{"compound": "PbGaF₇", "space_group": "P2₁/c", "method": "r2SCAN+rVV10", "electron density-of-states effective mass [m_0]": 0.46, "hole density-of-states effective mass [m_0]": 17.19, "smallest vertical gap to the next band up among states near the conduction band edge [eV]": 0.63, "m*e along the lightest axis [m_0]": 0.42, "electron effective mass in the heaviest direction [m_0]": 0.51, "magnitude of the exchange splitting of the conduction band edge [eV]": 0.00}
{"compound": "BeGeO₃", "space_group": "P6₃cm", "method": "r²SCAN", "electron density-of-states effective mass [m_0]": 0.40, "hole density-of-states effective mass [m_0]": 9.39, "smallest vertical gap to the next band up among states near the conduction band edge [eV]": 0.66, "m*e along the lightest axis [m_0]": 0.40, "electron effective mass in the heaviest direction [m_0]": 0.44, "magnitude of the exchange splitting of the conduction band edge [eV]": 0.00}
{"compound": "Ba₂PbMoO₆", "space_group": "P2₁/c", "method": "r2SCAN+rVV10", "electron density-of-states effective mass [m_0]": 0.80, "hole density-of-states effective mass [m_0]": 0.88, "smallest vertical gap to the next band up among states near the conduction band edge [eV]": 0.07, "m*e along the lightest axis [m_0]": 0.54, "electron effective mass in the heaviest direction [m_0]": 1.18, "magnitude of the exchange splitting of the conduction band edge [eV]": 0.00}
{"compound": "Si₁₁C₁₃", "space_group": "P6₃cm", "method": "a calculation of effective masses (r2SCAN on HSE06's structure, without spin-orbit coupling)", "electron density-of-states effective mass [m_0]": 0.74, "hole density-of-states effective mass [m_0]": 1.90, "direction-averaged hole mass [m_0]": 1.16, "smallest vertical gap to the next band up among states near the conduction band edge [eV]": 0.07, "m*e along the lightest axis [m_0]": 0.38, "electron effective mass in the heaviest direction [m_0]": 0.77}
{"compound": "Ac₃AuSiSe₇", "space_group": "P6₃", "method": "r2SCAN+rVV10, without spin-orbit coupling, at 300 K", "electron density-of-states effective mass [m_0]": 1.16, "hole density-of-states effective mass [m_0]": 2.75}
{"compound": "SrSnF6", "space_group": "P-31c", "method": "r²SCAN", "electron density-of-states effective mass [m_0]": 0.73, "hole density-of-states effective mass [m_0]": 49.65, "smallest vertical gap to the next band up among states near the conduction band edge [eV]": 0.70, "m*e along the lightest axis [m_0]": 0.72, "electron effective mass in the heaviest direction [m_0]": 0.76, "magnitude of the exchange splitting of the conduction band edge [eV]": 0.00}
{"compound": "Mg₃ZnS₄", "space_group": "Pmn2₁", "method": "r²SCAN", "electron density-of-states effective mass [m_0]": 0.27, "hole density-of-states effective mass [m_0]": 2.02, "smallest vertical gap to the next band up among states near the conduction band edge [eV]": 0.88, "m*e along the lightest axis [m_0]": 0.26, "electron effective mass in the heaviest direction [m_0]": 0.29, "magnitude of the exchange splitting of the conduction band edge [eV]": 0.00}
{"compound": "Na2GeSe3", "space_group": "Cmc21", "method": "r2SCAN+rVV10, without spin-orbit coupling, at 300 K", "electron density-of-states effective mass [m_0]": 0.79, "hole density-of-states effective mass [m_0]": 2.07}
{"compound": "SrO", "space_group": "P6₃/mmc", "method": "a calculation of effective masses (r2SCAN on HSE06's structure, without spin-orbit coupling)", "electron density-of-states effective mass [m_0]": 0.42, "hole density-of-states effective mass [m_0]": 2.28, "direction-averaged hole mass [m_0]": 1.14, "smallest vertical gap to the next band up among states near the conduction band edge [eV]": 3.59, "m*e along the lightest axis [m_0]": 0.38, "electron effective mass in the heaviest direction [m_0]": 0.53, "experiment": "SrO (Fm-3m): electron mass 0.77 m_e (polaron, Hall mobility)"}
{"compound": "Ge(SeO4)2", "space_group": "P-3", "method": "r2SCAN+rVV10", "electron density-of-states effective mass [m_0]": 0.52, "hole density-of-states effective mass [m_0]": 7.07, "smallest vertical gap to the next band up among states near the conduction band edge [eV]": 1.76, "m*e along the lightest axis [m_0]": 0.53, "electron effective mass in the heaviest direction [m_0]": 0.53, "magnitude of the exchange splitting of the conduction band edge [eV]": 0.00}
{"compound": "Bi₂MgO₄", "space_group": "P4₂/mbc", "method": "a calculation of effective masses (r2SCAN on HSE06's structure, without spin-orbit coupling)", "electron density-of-states effective mass [m_0]": 2.30, "hole density-of-states effective mass [m_0]": 4.53, "direction-averaged hole mass [m_0]": 2.04, "smallest vertical gap to the next band up among states near the conduction band edge [eV]": 0.05, "m*e along the lightest axis [m_0]": 0.57, "electron effective mass in the heaviest direction [m_0]": 3.81}
{"compound": "Ba₆WH₆O₆", "space_group": "R3̄", "method": "r2SCAN+rVV10", "electron density-of-states effective mass [m_0]": 1.49, "hole density-of-states effective mass [m_0]": 0.85, "smallest vertical gap to the next band up among states near the conduction band edge [eV]": 0.64, "m*e along the lightest axis [m_0]": 0.73, "electron effective mass in the heaviest direction [m_0]": 0.76, "magnitude of the exchange splitting of the conduction band edge [eV]": 0.00}
{"compound": "Ca3Pb4Se7", "space_group": "R3", "method": "r2SCAN+rVV10, without spin-orbit coupling, at 300 K", "electron density-of-states effective mass [m_0]": 0.89, "hole density-of-states effective mass [m_0]": 1.72}
{"compound": "Ba18Y11BiMo6O54", "space_group": "P-1", "method": "r2SCAN, without spin-orbit coupling, at 300 K", "electron density-of-states effective mass [m_0]": 5.89, "hole density-of-states effective mass [m_0]": 9.96}
{"compound": "K₂Ba₃Hf₂O₅ClF₅", "space_group": "P4/nmm", "method": "r2SCAN+rVV10", "electron density-of-states effective mass [m_0]": 0.80, "hole density-of-states effective mass [m_0]": 2.18, "smallest vertical gap to the next band up among states near the conduction band edge [eV]": 0.51, "m*e along the lightest axis [m_0]": 0.59, "magnitude of the exchange splitting of the conduction band edge [eV]": 0.00, "CB to CB+1 separation ΔE at the CBM k-point [eV]": 0.53}
{"compound": "NaCl-type CsF", "method": "r2SCAN+rVV10", "electron density-of-states effective mass [m_0]": 1.36, "hole density-of-states effective mass [m_0]": 7.26, "smallest vertical gap to the next band up among states near the conduction band edge [eV]": 2.33, "m*e along the lightest axis [m_0]": 0.59, "electron effective mass in the heaviest direction [m_0]": 0.59, "magnitude of the exchange splitting of the conduction band edge [eV]": 0.00}